Computed values

compound	space group	theory	lightness in the CIE L*a*b* color space	CIE a*	CIE b*	chroma C*
PuS	R-3m	r2SCAN	75	5	22	23